Calculated properties

When Br_Se (3-fold site) in AgSe3I (space group Pmna, #53) (substituted fraction x = 1/24) is calculated with DFT (LDA) (remark: doubtful: it includes the strain energy of another functional's geometry), the substitutional energy is 0.63 eV.
When Vac_As^{×} (site 3 of 3) in Al6As5Sb (space group R3, #146) (calculated in a cell of 48 atoms) is calculated with DFT-PBEsol (remark: doubtful: the moment doesn't fit the electron count, so bands are partly filled on this k-mesh), the theoretical maximum bandgap in the neighbourhood of the Fermi energy is 1.052 eV and the theoretical E_LUMO − E_HOMO is 0.000 eV.